{"formula": "AlB2 (aluminum diboride)", "sg": "P6/mmm, No. 191", "case": "cadmium dopant on an aluminum site, 1 out of 8", "xc": "SevenNet-0 (machine-learned potential)", "substitution energy [eV]": 2.45}
{"formula": "cubic aluminum phosphide", "case": "(110) slab, thickness t = 7.7 Å", "xc": "PBEsol", "calculated direct band gap [eV]": 1.720, "measured": "bulk AlP (zincblende, F-43m): smallest direct gap = 3.62 eV (300 K, excitonic gap, photoluminescence)"}
{"formula": "MgSnN2", "sg": "R3m", "xc": "PBEsol", "atomic volume [Å3/atom]": 14.0}
{"formula": "Mn3Pd3SiGe2", "sg": "P-62m, No. 189", "xc": "LDA", "remark": "doubtful: the cell and its end members may not have kept one structure", "energy relative to the composition-weighted average of MnPdGe and MnPdSi in their P-62m forms [meV/atom]": -11.55}
{"formula": "TaWGe2Si2", "sg": "C2/m", "case": "(100) surface, 4.1 Å film", "xc": "PET-OMAD-S (machine-learned potential)", "surface formation energy [J m⁻²]": 1.76}
{"formula": "D019 Ni3Sn", "case": "(0001) slab, thickness t = 8.4 Å", "xc": "PBE", "remark": "doubtful", "D(E) averaged from about 0.2 eV below to about 0.2 eV above EF [states/eV per atom]": 0.921}
{"formula": "Al5PAs4", "sg": "R3m", "xc": "MACE-MPA-0 (machine-learned potential)", "remark": "without LO-TO splitting", "highest Γ-point phonon frequency [1/cm]": 408}
{"formula": "MoS2 (molybdenum disulfide)", "case": "sheet", "xc": "AM05", "ionization potential (IP) [eV]": 5.90}
{"formula": "tetragonal WSi2", "sg": "I4/mmm", "case": "(110) surface, 4.5 Å film", "xc": "SevenNet-l3i5 (machine-learned potential)", "surface formation energy [J m⁻²]": 1.35}
{"formula": "In5P3Sb2", "sg": "I-4m2, No. 119", "case": "(100) slab, thickness t = 4.3 Å", "xc": "PBEsol", "electron affinity χ [eV]": 3.80}
{"formula": "HfPt2S6", "sg": "P-31m, No. 162", "xc": "PBE+D3(BJ)", "formation energy [eV atom⁻¹]": -0.78}
{"formula": "SnGeSiN4", "sg": "P21/m, No. 11", "case": "neutral germanium-on-tin antisite defect, periodic cell with 28 atoms", "xc": "HSE06@PBE", "calculated width of the largest electronic gap close to EF [eV]": 2.894, "calculated energy gap between occupied and unoccupied states [eV]": 2.894}